{"formula": "Cl2 Cs2 Np1 S2", "sg": "I4/mmm, No. 139", "xc": "r2SCAN+rVV10", "maximum spin moment within an atomic sphere [Bohr magnetons]": 2.90}
{"formula": "Ga1 Se2", "sg": "P-1, No. 2", "xc": "r2SCAN+rVV10", "hole density-of-states effective mass [m_e]": 4.2, "effective density of states in the valence band at 300 K [cm^-3]": 2.2e+20, "ΔE(VB1–VB2) [eV]": 1.00}
{"formula": "Cr4 Hf1 Ta1", "sg": "F-43m, No. 216", "xc": "r2SCAN", "remark": "metallic, and in good metals electrons carry most of the heat", "Pugh's ratio B/G": 2.59, "P-wave velocity V_P [km/s]": 5.60, "transverse sound velocity [km/s]": 2.83, "average elastic wave velocity v_m [km/s]": 3.17, "Debye temperature [K]": 391, "κ_L,min [W/(m K)]": 1.1}
{"formula": "B2 Fe2 Lu1", "sg": "I4/mmm, No. 139", "xc": "r2SCAN", "⟨ε_2^inter⟩ (800–2500 nm)": 31}